junction between ZnMgS (Zn fraction 0.375) and ZnSe (substrate: Zn₀.₃₇₅Mg₀.₆₂₅S(001)) / HSE06 + spin-orbit coupling / conduction-band offset (ZnSe minus Zn₀.₃₇₅Mg₀.₆₂₅S): -0.314 eV / valence-band offset (Zn₀.₃₇₅Mg₀.₆₂₅S minus ZnSe): -1.34 eV / theoretical E_g(Zn₀.₃₇₅Mg₀.₆₂₅S): 3.98 eV / theoretical E_g(ZnSe): 2.33 eV
Mg0.125Zn0.875O/Mg0.25Cd0.25Zn0.5O on Mg0.125Zn0.875O(10−10) / HSE06 + spin-orbit coupling / conduction-band offset (Mg₀.₂₅Cd₀.₂₅Zn₀.₅O minus Mg₀.₁₂₅Zn₀.₈₇₅O): -0.396 eV / theoretical E_g(Mg₀.₁₂₅Zn₀.₈₇₅O): 2.74 eV / theoretical E_g(Mg₀.₂₅Cd₀.₂₅Zn₀.₅O): 2.47 eV
junction between β-AlGaO₃ and β-Al₁.₂₅In₀.₂₅Ga₀.₅O₃ (substrate: β-Ga₂O₃(010)) / a dielectric-dependent hybrid + spin-orbit coupling / conduction-band offset (β-Al₁.₂₅In₀.₂₅Ga₀.₅O₃ minus β-AlGaO₃): -0.315 eV / theoretical E_g(β-AlGaO₃): 6.12 eV / theoretical E_g(β-Al₁.₂₅In₀.₂₅Ga₀.₅O₃): 5.92 eV
In0.625Al0.375As/In0.6875Ga0.3125As0.1875P0.8125 on InP(001) / HSE06 + spin-orbit coupling / conduction-band offset (In₀.₆₈₇₅Ga₀.₃₁₂₅As₀.₁₈₇₅P₀.₈₁₂₅ minus In₀.₆₂₅Al₀.₃₇₅As): -0.0681 eV / valence-band offset (In₀.₆₂₅Al₀.₃₇₅As minus In₀.₆₈₇₅Ga₀.₃₁₂₅As₀.₁₈₇₅P₀.₈₁₂₅): 0.103 eV / theoretical E_g(In₀.₆₂₅Al₀.₃₇₅As): 1.15 eV / theoretical E_g(In₀.₆₈₇₅Ga₀.₃₁₂₅As₀.₁₈₇₅P₀.₈₁₂₅): 1.18 eV
junction between InGaAs (In fraction 0.4375) and InAsP (P fraction 0.75) (substrate: InP(001)) / HSE06 + spin-orbit coupling / conduction-band offset (InAs₀.₂₅P₀.₇₅ minus In₀.₄₃₇₅Ga₀.₅₆₂₅As): 0.182 eV / valence-band offset (In₀.₄₃₇₅Ga₀.₅₆₂₅As minus InAs₀.₂₅P₀.₇₅): 0.284 eV / theoretical E_g(In₀.₄₃₇₅Ga₀.₅₆₂₅As): 0.627 eV / theoretical E_g(InAs₀.₂₅P₀.₇₅): 1.09 eV
junction between ZnCdTe (Zn fraction 0.3125) and Zn₀.₇₅Cd₀.₀₆₂₅Mg₀.₁₈₇₅Te (substrate: Zn₀.₇₅Cd₀.₀₆₂₅Mg₀.₁₈₇₅Te(001)) / HSE06 + spin-orbit coupling / conduction-band offset (Zn₀.₇₅Cd₀.₀₆₂₅Mg₀.₁₈₇₅Te minus Zn₀.₃₁₂₅Cd₀.₆₈₇₅Te): 0.426 eV / valence-band offset (Zn₀.₃₁₂₅Cd₀.₆₈₇₅Te minus Zn₀.₇₅Cd₀.₀₆₂₅Mg₀.₁₈₇₅Te): 0.213 eV / theoretical E_g(Zn₀.₃₁₂₅Cd₀.₆₈₇₅Te): 1.38 eV / theoretical E_g(Zn₀.₇₅Cd₀.₀₆₂₅Mg₀.₁₈₇₅Te): 2.02 eV
Si0.71875Ge0.28125/Si0.96875Sn0.03125 on Si0.75Ge0.25(001) / HSE06 + spin-orbit coupling / conduction-band offset (Si₀.₉₆₈₇₅Sn₀.₀₃₁₂₅ minus Si₀.₇₁₈₇₅Ge₀.₂₈₁₂₅): -0.160 eV / valence-band offset (Si₀.₇₁₈₇₅Ge₀.₂₈₁₂₅ minus Si₀.₉₆₈₇₅Sn₀.₀₃₁₂₅): 0.126 eV / theoretical E_g(Si₀.₇₁₈₇₅Ge₀.₂₈₁₂₅): 1.02 eV / theoretical E_g(Si₀.₉₆₈₇₅Sn₀.₀₃₁₂₅): 0.982 eV
In0.5Ga0.5P/In0.3125Al0.125Ga0.5625As on GaAs(001) / HSE06 + spin-orbit coupling / conduction-band offset (In₀.₃₁₂₅Al₀.₁₂₅Ga₀.₅₆₂₅As minus In₀.₅Ga₀.₅P): -0.317 eV / valence-band offset (In₀.₅Ga₀.₅P minus In₀.₃₁₂₅Al₀.₁₂₅Ga₀.₅₆₂₅As): -0.533 eV / theoretical E_g(In₀.₅Ga₀.₅P): 1.94 eV / theoretical E_g(In₀.₃₁₂₅Al₀.₁₂₅Ga₀.₅₆₂₅As): 1.09 eV
junction between In₀.₁₈₇₅Ga₀.₈₁₂₅As₀.₅P₀.₅ and GaAsP (P fraction 0.1875) (substrate: GaAs(001)) / HSE06 + spin-orbit coupling / conduction-band offset (GaAs₀.₈₁₂₅P₀.₁₈₇₅ minus In₀.₁₈₇₅Ga₀.₈₁₂₅As₀.₅P₀.₅): 0.00260 eV / valence-band offset (In₀.₁₈₇₅Ga₀.₈₁₂₅As₀.₅P₀.₅ minus GaAs₀.₈₁₂₅P₀.₁₈₇₅): -0.137 eV / theoretical E_g(In₀.₁₈₇₅Ga₀.₈₁₂₅As₀.₅P₀.₅): 1.59 eV / theoretical E_g(GaAs₀.₈₁₂₅P₀.₁₈₇₅): 1.46 eV
junction between La₀.₅Bi₀.₅Al₀.₅Sc₀.₅O₃ and Sr₀.₅Pb₀.₅Sn₀.₅Ti₀.₅O₃ (substrate: K₀.₅Ag₀.₅NbO₃(001)) / a dielectric-dependent hybrid + spin-orbit coupling (remark: this method failed a lab check: barrier for electrons) / conduction-band offset (Sr₀.₅Pb₀.₅Sn₀.₅Ti₀.₅O₃ minus La₀.₅Bi₀.₅Al₀.₅Sc₀.₅O₃): 0.156 eV
GaAs/Al0.1875Ga0.8125As0.5P0.5 on GaAs(001) / HSE06 + spin-orbit coupling / conduction-band offset (Al₀.₁₈₇₅Ga₀.₈₁₂₅As₀.₅P₀.₅ minus GaAs): 0.237 eV / valence-band offset (GaAs minus Al₀.₁₈₇₅Ga₀.₈₁₂₅As₀.₅P₀.₅): 0.257 eV / theoretical E_g(GaAs): 1.30 eV / theoretical E_g(Al₀.₁₈₇₅Ga₀.₈₁₂₅As₀.₅P₀.₅): 1.80 eV
junction between AlGaSb (Al fraction 0.5) and GaSb (substrate: GaSb(001)) / HSE06 + spin-orbit coupling / conduction-band offset (GaSb minus Al₀.₅Ga₀.₅Sb): -0.378 eV / valence-band offset (Al₀.₅Ga₀.₅Sb minus GaSb): -0.217 eV / theoretical E_g(Al₀.₅Ga₀.₅Sb): 1.18 eV / theoretical E_g(GaSb): 0.589 eV